First-principles data

According to GAM, CHf2O (P4/nmm) (on the lattice of Hf2CN) has a computed band gap of 0.00 eV.

According to HSE06, HgSeTeZn (R3m) has a computed band gap of 0.29 eV.

According to HSEsol, As2Cr3O2Sr2 (I-4m2) (-3% biaxial strain in the (001) plane, other dimensions held) has a computed band gap of 0.00 eV.

According to vdW-DF-cx, Cl2HfSe2 (P-1) has a computed band gap of 1.42 eV.

At the BLYP+D3(BJ) level, LiNbO3-type MgO3Si (at 4.5 GPa) shows a computed band gap of 6.00 eV. As measured, MgO3Si (enstatite, Pbca) at ambient pressure has a band gap of 8.8 eV (300 K, normal-incidence specular reflectance).

According to PBEsol, SSc3Se2 (Immm) (+2% uniaxial strain along [001], other dimensions held) has a computed band gap of 0.00 eV.

At the LDA level, ordered Ba0.75Sr0.25 (P4/mmm) shows a computed band gap of 0.00 eV.

According to PBEsol, Pd3Ti4W (P4/mmm) has a computed band gap of 0.00 eV.